Relaxed structures from a DFT study of Ge on Al's site at the Sb core of the 90° Shockley partial in AlSb (F-43m)

They can include metastable forms and reference structures, such as a clean host or a free molecule. Learned potentials proposed many of the starting structures, and made any amorphous part.

The defect in the dipole's cell (Al287GeSb288, charge +1), relaxed in r2SCAN:
576
Lattice="21.3824 -21.4636 0.0156 23.9224 21.4636 -0.0279 0 0 17.4789" pbc="T T T"
Sb 22.249 -18.339 0.013
Al 24.749 -17.436 0.015
Sb 24.636 -14.759 0.009
Sb 17.073 -14.742 0.012
Al 19.605 -13.849 0.014
Sb 11.961 -11.169 0.024
Sb 19.564 -11.168 0.01
Al 22.092 -10.282 0.008
Sb 22.126 -7.601 0.008
Sb 29.622 -7.619 -0.001
Al 32.129 -6.753 0.027
Al 9.373 -6.666 0.02
Al 17.098 -6.689 0.002
Al 24.649 -6.707 0.003
Sb 32.191 -4.063 0.022
Sb 9.28 -3.989 0.02
Sb 24.778 -4.024 0.001
Al 4.176 -3.12 0.015
Al 19.794 -3.125 0.001
Sb 20.175 -0.464 0.001
Al 1.232 0.453 0.026
Sb 23.023 3.127 -0.002
Sb 38.593 3.091 0.011
Sb 15.635 3.263 -0.008
Al 41.119 4.043 -0.009
Al 18.125 4.082 0.002
Sb 18.201 6.737 0.007
Sb 25.685 6.72 0.001
Sb 33.33 6.658 0.036
Al 20.7 7.617 0
Al 28.222 7.6 0.008
Al 35.877 7.587 0.002
Sb 20.726 10.283 0.006
Sb 28.268 10.28 0.006
Al 15.718 11.114 0.028
Al 23.228 11.189 -0.003
Al 30.8 11.178 0.018
Sb 23.189 13.864 -0.006
Sb 30.773 13.862 0
Al 18.184 14.67 -0.008
Al 25.7 14.76 -0.008
Sb 25.584 17.436 -0.018
Al 20.548 18.313 -0.017
Sb 3.782 -0.454 0.094
Al 8.662 0.429 0.063
Al 33.311 3.959 0.087
Sb 15.693 13.775 0.073
Al 34.717 -3.287 0.212
Al 15.099 0.674 0.318
Sb 35.242 -0.676 0.725
Al 12.734 0.66 1.403
Sb 37.887 -0.662 1.937
Sb 13.326 -3.89 2.02
Al 13.265 -6.595 2.118
Sb 31.361 -0.51 2.147
Al 26.472 0.489 2.075
Sb 11.941 3.169 2.057
Al 29.388 3.998 2.148
Al 7.069 4.074 2.14
Al 14.384 4.149 2.149
Al 9.476 7.627 2.12
Sb 18.49 -18.321 2.194
Al 21.006 -17.42 2.199
Sb 20.875 -14.747 2.195
Sb 28.366 -14.727 2.17
Al 15.762 -13.882 2.198
Al 23.389 -13.858 2.192
Sb 15.752 -11.181 2.19
Sb 23.344 -11.182 2.189
Sb 30.828 -11.183 2.167
Al 33.347 -10.367 2.181
Al 18.295 -10.277 2.198
Al 25.853 -10.284 2.19
Al 10.697 -10.23 2.213
Sb 33.338 -7.715 2.186
Sb 18.334 -7.588 2.203
Sb 25.878 -7.609 2.186
Sb 10.71 -7.518 2.201
Al 20.878 -6.703 2.195
Al 28.391 -6.74 2.181
Sb 28.486 -4.055 2.173
Sb 5.495 -3.995 2.208
Sb 21.013 -4.021 2.201
Al 38.262 -3.306 2.191
Al 30.993 -3.207 2.215
Al 15.971 -3.066 2.16
Al 23.555 -3.116 2.182
Al 8.022 -3.041 2.244
Sb 23.922 -0.447 2.176
Al 19.046 0.446 2.218
Al 42.795 0.477 2.153
Sb 4.608 3.114 2.182
Sb 19.294 3.119 2.189
Sb 26.819 3.144 2.167
Al 37.206 3.907 2.195
Al 21.799 4.032 2.187
Sb 37.138 6.621 2.18
Sb 21.924 6.705 2.187
Sb 29.508 6.685 2.192
Sb 14.45 6.791 2.184
Al 16.962 7.605 2.193
Al 24.433 7.62 2.185
Al 32.063 7.566 2.23
Sb 16.974 10.261 2.209
Sb 24.482 10.296 2.185
Sb 32.093 10.272 2.203
Al 19.469 11.158 2.191
Al 27.003 11.195 2.186
Sb 19.43 13.827 2.191
Sb 26.981 13.875 2.181
Al 21.922 14.74 2.18
Al 29.506 14.787 2.186
Sb 21.802 17.413 2.168
Al 24.291 18.328 2.165
Sb 23.93 21 2.172
Al 35.834 -6.87 2.3
Sb 16.553 -0.446 2.256
Al 5.106 0.458 2.252
Sb 34.55 3.044 2.32
Sb 35.799 -4.215 2.422
Sb 7.707 -0.369 2.413
Al 33.823 0.471 2.665
Sb 12.776 -0.405 3.935
Al 38.908 0.459 4.238
Sb 14.507 -7.52 4.34
Al 12.168 -3.001 4.265
Sb 41.491 -0.462 4.276
Sb 27.565 -0.443 4.328
Ge 30.093 0.452 4.267
Sb 15.553 3.112 4.313
Al 41.116 4.034 4.345
Al 10.739 4.115 4.267
Sb 10.722 6.772 4.293
Al 20.55 18.334 4.345
Sb 22.257 -18.335 4.382
Al 24.759 -17.435 4.384
Sb 17.072 -14.753 4.377
Sb 24.631 -14.764 4.377
Al 19.604 -13.858 4.378
Al 27.131 -13.871 4.371
Sb 11.958 -11.19 4.39
Sb 19.569 -11.178 4.376
Sb 27.077 -11.203 4.371
Al 22.096 -10.288 4.374
Al 29.581 -10.337 4.357
Al 14.489 -10.23 4.366
Sb 29.574 -7.679 4.367
Sb 22.133 -7.608 4.372
Al 32.095 -6.912 4.374
Al 17.072 -6.657 4.385
Al 24.653 -6.708 4.37
Al 9.455 -6.541 4.391
Sb 32.099 -4.271 4.365
Sb 39.485 -4.104 4.404
Sb 17.171 -3.968 4.394
Sb 24.777 -4.024 4.365
Sb 9.485 -3.81 4.394
Al 27.309 -3.156 4.362
Al 4.148 -3.132 4.381
Al 19.76 -3.106 4.381
Sb 3.779 -0.462 4.376
Al 15.275 0.425 4.413
Al 1.254 0.461 4.355
Al 22.708 0.463 4.389
Sb 23.036 3.129 4.369
Sb 30.639 3.101 4.387
Sb 38.57 3.117 4.364
Sb 8.244 3.254 4.358
Al 18.052 4.008 4.365
Al 25.564 4.047 4.36
Sb 33.312 6.627 4.446
Sb 18.168 6.682 4.376
Sb 25.699 6.724 4.365
Al 13.214 7.64 4.365
Al 20.671 7.584 4.37
Al 28.234 7.619 4.366
Al 35.874 7.56 4.376
Sb 13.207 10.29 4.373
Sb 20.711 10.255 4.37
Sb 28.292 10.307 4.366
Al 15.727 11.103 4.402
Al 23.213 11.172 4.37
Al 30.829 11.226 4.377
Sb 15.714 13.753 4.446
Sb 23.178 13.847 4.365
Sb 30.841 13.931 4.364
Al 18.186 14.689 4.385
Al 25.687 14.747 4.362
Sb 25.563 17.421 4.352
Sb 20.156 -0.445 4.453
Al 33.324 3.916 4.519
Al 34.521 -3.318 4.6
Al 8.825 0.664 4.697
Sb 34.028 -0.687 5.137
Al 11.186 0.651 5.781
Sb 31.37 -0.662 6.313
Sb 11.913 3.165 6.434
Sb 30.831 -11.186 6.542
Sb 15.772 -11.15 6.546
Al 13.26 -6.596 6.546
Sb 13.316 -3.889 6.539
Al 30.943 -3.316 6.52
Sb 37.9 -0.514 6.472
Al 42.779 0.462 6.466
Al 14.405 4.037 6.51
Sb 14.435 6.705 6.532
Al 9.483 7.616 6.495
Sb 26.969 13.856 6.545
Al 21.922 14.746 6.548
Al 29.492 14.76 6.543
Sb 21.804 17.424 6.534
Al 24.297 18.338 6.536
Sb 23.955 21.014 6.51
Sb 18.466 -18.333 6.56
Al 20.99 -17.433 6.566
Sb 20.864 -14.757 6.567
Sb 28.364 -14.721 6.572
Al 23.381 -13.869 6.564
Al 15.804 -13.837 6.562
Sb 23.333 -11.192 6.562
Al 18.313 -10.268 6.558
Al 25.842 -10.299 6.553
Al 33.34 -10.337 6.575
Al 10.699 -10.235 6.574
Sb 33.334 -7.684 6.586
Sb 18.35 -7.588 6.552
Sb 25.86 -7.627 6.558
Sb 10.709 -7.524 6.571
Al 35.841 -6.856 6.639
Al 28.372 -6.775 6.555
Al 20.89 -6.705 6.556
Sb 28.436 -4.103 6.563
Sb 5.468 -4.029 6.556
Sb 21.026 -4.028 6.55
Al 38.226 -3.196 6.567
Al 7.983 -3.065 6.559
Al 23.566 -3.122 6.556
Al 15.928 -3.034 6.601
Sb 23.945 -0.456 6.554
Al 4.893 0.448 6.603
Al 18.833 0.453 6.622
Al 26.458 0.505 6.57
Sb 4.603 3.125 6.558
Sb 19.268 3.11 6.555
Sb 26.802 3.158 6.558
Al 21.787 4.018 6.551
Al 29.356 4.03 6.581
Al 37.292 4.024 6.583
Al 7.073 4.082 6.57
Sb 21.917 6.695 6.554
Sb 29.496 6.709 6.553
Sb 37.195 6.705 6.56
Al 16.94 7.576 6.562
Al 24.431 7.605 6.552
Al 32.046 7.598 6.603
Sb 16.965 10.239 6.584
Sb 24.478 10.281 6.552
Sb 32.086 10.294 6.568
Al 19.466 11.133 6.557
Al 26.999 11.177 6.551
Sb 19.44 13.799 6.555
Sb 35.81 -4.201 6.719
Sb 7.38 -0.446 6.655
Sb 34.75 3.085 6.714
Sb 16.224 -0.364 6.771
Al 35.479 0.503 7.037
Sb 11.153 -0.432 8.296
Al 11.797 -3.029 8.625
Al 39.153 0.448 8.606
Al 30.322 0.484 8.637
Al 10.751 4.099 8.632
Sb 24.636 -14.759 8.749
Al 27.125 -13.822 8.743
Sb 19.564 -11.169 8.75
Sb 27.092 -11.156 8.741
Al 14.502 -10.257 8.737
Al 22.092 -10.282 8.747
Al 29.604 -10.289 8.726
Sb 14.542 -7.565 8.708
Sb 22.126 -7.601 8.749
Sb 29.623 -7.617 8.741
Al 17.097 -6.689 8.741
Al 24.648 -6.707 8.746
Sb 39.477 -4.132 8.725
Sb 17.229 -4.012 8.735
Sb 24.777 -4.024 8.746
Al 19.794 -3.125 8.741
Al 27.3 -3.122 8.744
Sb 20.175 -0.464 8.734
Sb 27.757 -0.458 8.673
Sb 41.655 -0.469 8.685
Al 22.7 0.462 8.723
Sb 8.307 3.118 8.723
Sb 23.024 3.127 8.738
Sb 30.699 3.127 8.721
Sb 15.635 3.263 8.732
Al 41.118 4.043 8.731
Al 18.125 4.082 8.743
Sb 18.202 6.737 8.748
Sb 25.685 6.719 8.742
Sb 10.714 6.753 8.678
Al 13.219 7.597 8.716
Al 20.7 7.617 8.742
Al 28.223 7.599 8.747
Al 35.877 7.587 8.745
Sb 13.214 10.25 8.727
Sb 20.726 10.284 8.746
Sb 28.268 10.279 8.74
Al 23.228 11.189 8.737
Sb 23.189 13.864 8.734
Sb 30.773 13.862 8.738
Al 18.184 14.669 8.732
Al 25.7 14.76 8.731
Sb 25.583 17.436 8.721
Al 20.549 18.313 8.722
Sb 22.249 -18.339 8.753
Al 24.749 -17.436 8.755
Sb 17.073 -14.743 8.752
Al 19.604 -13.849 8.753
Sb 11.961 -11.169 8.764
Al 9.373 -6.666 8.758
Al 32.131 -6.746 8.754
Sb 32.193 -4.056 8.753
Sb 9.279 -3.989 8.759
Al 4.176 -3.12 8.754
Sb 3.781 -0.454 8.833
Al 8.662 0.429 8.803
Al 1.231 0.453 8.766
Sb 38.591 3.089 8.756
Al 25.552 4.049 8.75
Al 33.311 3.959 8.838
Sb 33.33 6.658 8.78
Al 15.717 11.115 8.768
Al 30.8 11.178 8.756
Sb 15.693 13.776 8.814
Al 34.721 -3.277 8.954
Al 15.099 0.674 9.058
Sb 35.253 -0.67 9.483
Al 12.735 0.66 10.142
Sb 37.898 -0.665 10.677
Sb 13.326 -3.889 10.759
Sb 11.941 3.169 10.797
Sb 18.489 -18.321 10.934
Al 21.005 -17.42 10.938
Sb 20.874 -14.747 10.934
Sb 28.366 -14.727 10.909
Al 15.761 -13.882 10.938
Al 23.389 -13.858 10.931
Sb 15.752 -11.181 10.93
Sb 23.344 -11.182 10.928
Sb 30.828 -11.181 10.907
Al 33.344 -10.358 10.919
Al 18.294 -10.277 10.937
Al 25.853 -10.282 10.929
Sb 33.333 -7.705 10.923
Sb 18.333 -7.588 10.942
Sb 25.88 -7.608 10.927
Sb 10.711 -7.515 10.94
Al 20.876 -6.703 10.935
Al 28.391 -6.729 10.922
Al 13.265 -6.593 10.857
Sb 5.495 -3.995 10.947
Sb 21.011 -4.022 10.94
Sb 28.493 -4.048 10.923
Al 38.261 -3.309 10.931
Al 30.999 -3.175 10.94
Al 15.972 -3.065 10.899
Al 23.551 -3.114 10.927
Sb 31.347 -0.499 10.867
Sb 23.911 -0.446 10.909
Al 26.464 0.473 10.86
Al 42.794 0.477 10.893
Sb 4.609 3.114 10.922
Sb 19.296 3.118 10.928
Sb 26.834 3.134 10.914
Al 37.191 3.904 10.937
Al 21.801 4.03 10.93
Al 29.408 4.011 10.931
Al 7.069 4.074 10.88
Al 14.384 4.149 10.889
Sb 37.138 6.62 10.921
Sb 21.926 6.703 10.927
Sb 29.507 6.696 10.927
Sb 14.451 6.791 10.925
Al 9.476 7.629 10.859
Al 16.962 7.605 10.933
Al 24.436 7.619 10.928
Sb 16.973 10.262 10.949
Sb 24.482 10.296 10.925
Sb 32.094 10.277 10.942
Al 19.469 11.159 10.931
Al 27.005 11.193 10.925
Sb 19.43 13.827 10.931
Sb 26.981 13.874 10.919
Al 21.921 14.74 10.92
Al 29.506 14.787 10.925
Sb 21.801 17.414 10.908
Al 24.291 18.328 10.905
Sb 23.929 21 10.911
Al 10.698 -10.226 10.953
Al 35.83 -6.864 11.04
Al 8.022 -3.041 10.983
Sb 16.555 -0.446 10.993
Al 19.049 0.445 10.956
Al 5.105 0.458 10.992
Al 32.062 7.573 10.974
Sb 34.54 3.041 11.069
Sb 35.795 -4.21 11.167
Sb 7.706 -0.369 11.152
Al 33.794 0.464 11.4
Sb 12.779 -0.404 12.675
Al 12.169 -3 13.004
Sb 41.49 -0.461 13.017
Al 30.098 0.47 13.002
Al 38.908 0.46 12.979
Al 10.739 4.115 13.006
Sb 10.721 6.773 13.032
Sb 22.257 -18.335 13.122
Al 24.759 -17.434 13.124
Sb 17.071 -14.753 13.116
Sb 24.631 -14.763 13.117
Al 19.603 -13.858 13.117
Al 27.13 -13.869 13.11
Sb 11.963 -11.18 13.129
Sb 19.568 -11.179 13.115
Sb 27.077 -11.202 13.11
Al 22.094 -10.289 13.113
Al 29.58 -10.332 13.097
Al 14.491 -10.225 13.105
Sb 29.574 -7.676 13.106
Sb 22.131 -7.61 13.112
Sb 14.509 -7.516 13.079
Al 32.092 -6.894 13.112
Al 17.073 -6.655 13.124
Al 24.649 -6.707 13.109
Al 9.456 -6.539 13.131
Sb 32.089 -4.255 13.1
Sb 39.484 -4.104 13.145
Sb 17.171 -3.967 13.134
Sb 24.777 -4.03 13.105
Sb 9.486 -3.808 13.134
Al 4.148 -3.132 13.121
Al 19.76 -3.105 13.121
Al 27.294 -3.128 13.101
Sb 3.778 -0.462 13.115
Sb 27.597 -0.456 13.072
Al 1.253 0.461 13.095
Al 22.708 0.459 13.131
Sb 15.553 3.111 13.052
Sb 23.041 3.126 13.109
Sb 30.669 3.099 13.133
Sb 38.565 3.118 13.103
Sb 8.245 3.254 13.097
Al 18.053 4.007 13.104
Al 25.573 4.042 13.1
Al 41.112 4.034 13.084
Sb 18.169 6.681 13.115
Sb 25.703 6.721 13.105
Al 13.213 7.644 13.104
Al 20.672 7.583 13.11
Al 28.237 7.622 13.107
Al 35.877 7.573 13.114
Sb 13.204 10.295 13.111
Sb 20.712 10.255 13.11
Sb 28.293 10.309 13.106
Al 15.726 11.105 13.141
Al 23.213 11.173 13.11
Al 30.83 11.229 13.116
Sb 23.178 13.848 13.104
Sb 30.841 13.933 13.104
Al 18.184 14.689 13.126
Al 25.688 14.746 13.102
Sb 25.564 17.42 13.091
Al 20.548 18.334 13.086
Sb 20.156 -0.445 13.193
Al 15.279 0.425 13.152
Sb 33.326 6.647 13.184
Sb 15.711 13.754 13.185
Al 34.511 -3.305 13.343
Al 33.293 3.945 13.251
Al 8.826 0.664 13.435
Sb 34.01 -0.683 13.882
Al 11.187 0.651 14.52
Sb 31.353 -0.67 15.06
Sb 37.899 -0.511 15.214
Al 42.777 0.462 15.207
Sb 11.913 3.165 15.173
Al 14.405 4.037 15.249
Al 9.483 7.617 15.234
Sb 18.466 -18.333 15.299
Al 20.989 -17.433 15.305
Sb 20.863 -14.757 15.306
Sb 28.364 -14.721 15.311
Al 23.381 -13.869 15.304
Al 15.804 -13.835 15.301
Sb 23.333 -11.192 15.301
Sb 30.831 -11.185 15.281
Sb 15.773 -11.148 15.285
Al 18.313 -10.267 15.298
Al 25.842 -10.298 15.292
Al 33.337 -10.33 15.315
Al 10.699 -10.231 15.313
Sb 33.329 -7.674 15.325
Sb 18.35 -7.587 15.292
Sb 25.86 -7.626 15.296
Sb 10.71 -7.521 15.311
Al 28.372 -6.767 15.292
Al 20.89 -6.704 15.295
Al 13.261 -6.594 15.286
Sb 28.442 -4.099 15.292
Sb 5.469 -4.029 15.296
Sb 21.025 -4.028 15.29
Sb 13.316 -3.887 15.279
Al 30.951 -3.301 15.272
Al 38.222 -3.193 15.307
Al 7.983 -3.064 15.299
Al 23.564 -3.119 15.29
Al 15.929 -3.034 15.341
Sb 23.938 -0.455 15.303
Al 4.893 0.448 15.342
Al 26.454 0.488 15.271
Sb 4.603 3.125 15.297
Sb 19.269 3.11 15.294
Sb 26.818 3.147 15.292
Al 21.788 4.016 15.287
Al 29.376 4.04 15.285
Al 37.285 4.026 15.321
Al 7.073 4.082 15.309
Sb 14.435 6.706 15.269
Sb 21.919 6.694 15.293
Sb 29.495 6.717 15.3
Sb 37.196 6.708 15.297
Al 16.94 7.576 15.3
Al 24.433 7.605 15.287
Al 32.045 7.604 15.337
Sb 16.965 10.239 15.322
Sb 24.478 10.282 15.291
Sb 32.087 10.298 15.309
Al 19.466 11.134 15.296
Al 27.001 11.176 15.292
Sb 19.44 13.799 15.295
Sb 26.97 13.855 15.285
Al 21.921 14.746 15.287
Al 29.493 14.76 15.283
Sb 21.804 17.425 15.273
Al 24.296 18.337 15.275
Sb 23.954 21.014 15.25
Al 35.839 -6.855 15.379
Sb 7.38 -0.445 15.394
Al 18.836 0.452 15.364
Sb 34.744 3.093 15.439
Sb 35.807 -4.2 15.454
Sb 16.227 -0.364 15.512
Al 35.473 0.509 15.757
Sb 11.153 -0.432 17.035
Al 39.151 0.449 17.346
Sb 14.542 -7.565 17.448
Al 11.797 -3.029 17.365
Sb 27.764 -0.459 17.392
Sb 41.653 -0.469 17.428
Al 30.336 0.472 17.354
Sb 30.702 3.12 17.444
Al 10.751 4.099 17.371
Sb 10.714 6.753 17.416
Al 27.125 -13.823 17.482
Sb 27.091 -11.157 17.48
Al 14.502 -10.257 17.476
Al 29.604 -10.291 17.465
Sb 39.477 -4.131 17.463
Sb 17.229 -4.012 17.476
Al 27.301 -3.122 17.467
Al 22.7 0.462 17.464
Sb 8.307 3.118 17.463
Al 25.551 4.049 17.465
Al 13.219 7.597 17.454
Sb 13.213 10.25 17.463
